Formula & Space group & Functional & Volume [Å³ per atom] \\
\hline
Zr$_5$Ru & C2/m & DFT-PBEsol & 20.3 \\
Ta$_3$In & P4/mmm & SG4 & 18.4 \\
Cu$_9$Al$_2$In & Immm & DFT-PBEsol & 12.5 \\
Fe$_4$Pd$_5$ & I4/mmm & PET-OMat-S (machine-learned potential) & 14.0 \\